DFT results

| Compound | Space group | System | Method | Remark | Result |
|---|---|---|---|---|---|
| MoS$_{10}$Ta$_2$W$_2$ | - | neutral point defect Ta$_{W}$ (site 1 of 2) in a sheet, vs. pure elements, 30 atoms/cell | DFT-PBEsol | - | E$_{form}$ -0.52 eV |
| PtAu11Zn4 | R3m | - | r²SCAN+SOC | doubtful | electronic DOS in a window of about ±0.4 eV centered on the Fermi energy 0.342 states/eV per atom |
| D022 tantalum trialuminide | - | point defect Ni$_{Ta}$, substituted fraction x = 1/9 | AM05 | doubtful: it includes the strain energy of another functional's geometry | substitution energy 0.89 eV |
| InY$_2$Zn | - | (110) surface slab, thickness t ≈ 10 Å | DFT-HSE06 | - | workfunction 3.74 eV |
| H3GaNF3 | C2 | - | DFT-PBEsol | doubtful: it relaxed to a cell whose proportions differ from the given one's by over 8% | computed widest DOS gap near the Fermi level E$_F$ 5.412 eV; computed energy separation between the highest filled and lowest empty states 5.412 eV |
| TlCdSbBr6 | P312 | - | DFT-HSE06 | - | computed electronic band gap 3.31 eV |
| Ir2CoZn | I-4m2 | (100) surface, 3.7 Å film | DFT (LDA) | - | electronic DOS in a window of about ±0.2 eV centered on the Fermi energy 1.077 states/eV per atom; spin polarisation near the Fermi level 6.92 %; max. atomic spin moment m$_s$ 1.140 Bohr magnetons |
| MgO$_4$V$_2$ | Imma, no. 74 | point defect N$_{O}$ (next to 2 Mg and 2 V), substituted fraction x = 1/16 | DFT-r2SCAN | - | electronic DOS in a window of about ±0.4 eV centered on the Fermi energy 0.299 states/eV per atom; spin polarisation near the Fermi level 99.95 %; net μ$_{spin}$ per cell 15 Bohr magnetons; max. atomic spin moment m$_s$ 1.807 Bohr magnetons |